Computed values

Formula  Case  Method  Remark  s-projected atomic spin population (PAW sphere) [electrons]  Spin-up minus spin-down p occupancy of the atom's PAW sphere [electrons]  Local d spin magnetization in the PAW sphere [electrons]
amorphous InGaZnO₄ with a low mass density of 5.24 g cm⁻³  In atom (neighbours O at 2.03, 2.03, 2.13, 2.27 and 2.35 Å; nearest metal Zn at 3.08 Å; 3.29 Å from the defect) at an O vacancy holding one H (charge 0; as H on metal; the missing O was bonded to 2 In and 1 Ga; nearest metals Ga at 2.0 Å, In at 2.3 Å, In at 2.9 Å, Ga at 3.0 Å and In at 3.5 Å)  LAK on r2SCAN geometries  a learned potential made the glass; it may ionize in a larger cell; this form is never the stable one in HSE06  0.011  0.004  0.002